Simulation summary

When a Zn atom (bonded to 4 O; 3.87 Å from the defect) at interstitial H (charge -1; as H on metal; nearest metals Zn at 1.6 Å, Zn at 1.7 Å, Zn at 2.9 Å, Zn at 3.1 Å and Ga at 3.2 Å) in amorphous Ga-Zn oxide (Ga:Zn = 1:2) is calculated with LAK on r2SCAN geometries (remark: such values missed their lab check; a learned potential made the glass; usually not the lowest form at this charge), the C_Q (e²qQ/h) of ⁶⁷Zn is 24.8 MHz.

We ran r2SCAN on a Zn atom (bonded to 4 O at 1.89 to 2.00 Å) in amorphous Ga-Zn mixed oxide with a molar Ga-to-Zn ratio of 2:1 (quenched structure 8, no defects) (remark: such values missed their lab check; a learned potential made the glass; the sign means little, as η is near 1) and found that its C_Q (e²qQ/h) of ⁶⁷Zn is 20.3 MHz and its EFG asymmetry parameter η is 0.90.

When a Zn atom (bonded to 4 O; 3.22 Å from the defect) at an O vacancy (charge 0; the missing O was bonded to 1 Ga and 3 Zn; nearest metals Zn at 1.5 Å, Zn at 1.6 Å, Zn at 1.6 Å, Ga at 2.6 Å and Zn at 3.2 Å) in amorphous Ga-Zn mixed oxide with a molar Ga-to-Zn ratio of 1:5 is calculated with LAK on r2SCAN geometries (remark: such values missed their lab check; a learned potential made the glass), the C_Q (e²qQ/h) of ⁶⁷Zn is 39.4 MHz.

When a Zn atom (bonded to 4 O; 3.81 Å from the defect) at interstitial H (charge -1; as a hydroxyl; nearest metals In at 2.6 Å, Zn at 2.7 Å, In at 2.7 Å, Zn at 2.9 Å and Zn at 2.9 Å) in amorphous In-Zn mixed oxide with a molar In-to-Zn ratio of 1:3 is calculated with HSE06 on r2SCAN geometries (remark: such values missed their lab check; a learned potential made the glass; it may ionize in a larger cell; metals trap two of the electrons, and in HSE06 such forms are almost never as stable as charge +1; includes a lasting rearrangement of the glass), the C_Q (e²qQ/h) of ⁶⁷Zn is 22.0 MHz.

We ran r2SCAN on a Zn atom (bonded to 4 O at 1.89 to 2.03 Å) in amorphous oxide with a metal composition of In:Ga:Zn = 1:3:6 (quenched structure 7, no defects) (remark: such values missed their lab check; a learned potential made the glass) and found that its C_Q (e²qQ/h) of ⁶⁷Zn is -19.0 MHz and its EFG asymmetry parameter η is 0.62.

We ran r2SCAN on a Zn atom (with a share of the trapped electrons; neighbours O at 1.92, 1.96 and 2.11 Å; nearest metal Ga at 2.42 Å; 2.41 Å from the defect) at interstitial H (charge -1; as a hydroxyl; nearest metals Zn at 2.4 Å, Zn at 2.5 Å, Ga at 2.6 Å, Ga at 2.7 Å and Zn at 2.7 Å) in amorphous Ga-Zn oxide (Ga:Zn = 1:1) (remark: such values missed their lab check; a learned potential made the glass; metals trap two of the electrons; includes a lasting rearrangement of the glass) and found that its C_Q (e²qQ/h) of ⁶⁷Zn is -22.0 MHz and its EFG asymmetry parameter η is 0.60.

We ran r2SCAN on a Zn atom (bonded to 4 O; to 3 O without the defect; 3.94 Å from the defect) at two interstitial H from a split H2 (charge 0; as one H on metal and a hydroxyl; the metals nearest to either H are Zn at 1.7 Å, Zn at 1.7 Å, Zn at 2.3 Å, Zn at 2.4 Å and Zn at 2.6 Å) in amorphous In-Zn mixed oxide with a molar In-to-Zn ratio of 1:5 (remark: such values missed their lab check; a learned potential made the glass) and found that its C_Q (e²qQ/h) of ⁶⁷Zn is 31.8 MHz and its EFG asymmetry parameter η is 0.45.

When a Zn atom (bonded to 4 O; 3.38 Å from the defect) at interstitial H (charge -1; as a hydroxyl; nearest metals Zn at 2.3 Å, Zn at 2.5 Å, In at 2.6 Å, In at 2.6 Å and In at 2.8 Å) in amorphous In-Zn mixed oxide with a molar In-to-Zn ratio of 1:2 is calculated with HSE06 on r2SCAN geometries (remark: such values missed their lab check; a learned potential made the glass; it may ionize in a larger cell; metals trap two of the electrons, and in HSE06 such forms are almost never as stable as charge +1; includes a lasting rearrangement of the glass), the C_Q (e²qQ/h) of ⁶⁷Zn is -9.1 MHz.

When a Zn atom (bonded to 4 O; 2.78 Å from the defect) at an O vacancy (charge +2; the missing O was bonded to 2 In and 2 Zn; nearest metals In at 2.1 Å, Zn at 2.4 Å, In at 2.6 Å, Zn at 2.8 Å and Zn at 2.8 Å) in amorphous oxide with a metal composition of In:Ga:Zn = 5:1:3 is calculated with LAK on r2SCAN geometries (remark: such values missed their lab check; a learned potential made the glass; includes a lasting rearrangement of the glass), the C_Q (e²qQ/h) of ⁶⁷Zn is 28.9 MHz.

When a Zn atom (bonded to 5 O at 1.93 to 2.23 Å) in amorphous oxide with a metal composition of In:Ga:Zn = 1:3:2 (quenched structure 6, no defects) is calculated with r2SCAN (remark: such values missed their lab check; a learned potential made the glass), the C_Q (e²qQ/h) of ⁶⁷Zn is -22.0 MHz and the EFG asymmetry parameter η is 0.57.

When a Zn atom (neighbours O at 1.96, 2.11, 2.15, 2.18 and 2.18 Å; nearest metal Ga at 2.84 Å; 2.64 Å from the defect) at interstitial H (charge +1; as a hydroxyl; nearest metals Zn at 2.4 Å, Ga at 2.4 Å, In at 2.4 Å, Zn at 2.6 Å and In at 2.7 Å) in amorphous oxide with a metal composition of In:Ga:Zn = 2:1:3 is calculated with r2SCAN (remark: such values missed their lab check; a learned potential made the glass; includes a lasting rearrangement of the glass), the C_Q (e²qQ/h) of ⁶⁷Zn is 24.4 MHz and the EFG asymmetry parameter η is 0.47.

We ran HSE06 on r2SCAN geometries on a Zn atom (bonded to 4 O; 3.53 Å from the defect) at an O vacancy (charge +2; the missing O was bonded to 2 Ga and 1 Zn; nearest metals Ga at 1.9 Å, Zn at 2.3 Å, Ga at 2.6 Å, Zn at 3.2 Å and Zn at 3.2 Å) in amorphous In-Ga-Zn oxide (In:Ga:Zn = 1:2:1) (remark: such values missed their lab check; a learned potential made the glass) and found that its C_Q (e²qQ/h) of ⁶⁷Zn is 23.7 MHz.

We ran HSE06 on r2SCAN geometries on a Zn atom (bonded to 5 O at 1.94 to 2.42 Å) in amorphous oxide with a metal composition of In:Ga:Zn = 2:3:1 (quenched structure 3, no defects) (remark: such values missed their lab check; a learned potential made the glass) and found that its C_Q (e²qQ/h) of ⁶⁷Zn is 20.4 MHz.

We ran LAK on r2SCAN geometries on a Zn atom (bonded to 5 O; 3.32 Å from the defect) at interstitial H (charge -1; as a hydroxyl; nearest metals In at 2.2 Å, In at 2.5 Å, Zn at 2.5 Å, In at 2.9 Å and Zn at 3.2 Å) in amorphous In-Zn oxide (In:Zn = 2:1) (remark: such values missed their lab check; a learned potential made the glass; it may ionize in a larger cell; metals trap two of the electrons, and in HSE06 such forms are almost never as stable as charge +1) and found that its C_Q (e²qQ/h) of ⁶⁷Zn is -17.1 MHz.

When a Zn atom (bonded to 4 O; 3.37 Å from the defect) at an O vacancy holding one H (charge +1; as H on metal; the missing O was bonded to 3 In and 1 Ga; nearest metals Ga at 1.7 Å, In at 2.4 Å, In at 2.4 Å, In at 2.8 Å and Zn at 3.5 Å) in amorphous oxide with a metal composition of In:Ga:Zn = 5:1:6 is calculated with r2SCAN (remark: such values missed their lab check; a learned potential made the glass), the C_Q (e²qQ/h) of ⁶⁷Zn is 18.2 MHz and the EFG asymmetry parameter η is 0.28.

When a Zn atom (bonded to 4 O at 1.92 to 2.02 Å) in amorphous oxide with a metal composition of In:Ga:Zn = 3:1:1 (quenched structure 6, no defects) is calculated with r2SCAN (remark: such values missed their lab check; a learned potential made the glass), the C_Q (e²qQ/h) of ⁶⁷Zn is -14.6 MHz and the EFG asymmetry parameter η is 0.32.

We ran HSE06 on r2SCAN geometries on a Zn atom (bonded to 6 O; 3.70 Å from the defect) at an O vacancy holding one H (charge -1; as H on metal; the missing O was bonded to 1 In and 3 Zn; nearest metals Zn at 2.2 Å, Zn at 2.2 Å, Zn at 2.2 Å, In at 2.3 Å and Zn at 2.7 Å) in amorphous In-Zn oxide (In:Zn = 1:1) (remark: such values missed their lab check; a learned potential made the glass; it may ionize in a larger cell; metals trap two of the electrons, and in HSE06 such forms are almost never as stable as charge +1) and found that its C_Q (e²qQ/h) of ⁶⁷Zn is 9.4 MHz.